Calculated properties

Calculations on the aqueous species Sn(C2H4NO2)(OH)5²⁻ (octahedral, singlet, ligand bound by 1 amine N; ligand, in any protonation state: glycinate) with B3LYP-D4/C-PCM with no outer waters yield a d(Sn–N_amine) of 2.329 Å, a minimum tin–oxygen bond length to an OH ligand of 2.065 Å and a longest Sn–O(hydroxide) bond length of 2.084 Å.